DFT results

crystal  symmetry  case  theory  largest atomic moment, m_max [μB]  lowest site magnetic moment (largest moment taken as positive) [μB]  net total of the atom-resolved magnetic moments (12-atom cell) [μB]
ScAl  No. 221  freestanding NW (wire axis ∥ [110], D = 0.78 nm), 12 atoms per repeat, as Al6Sc6  PBEsol on rescaled r2SCAN geometries  0.31  -0.05  0.64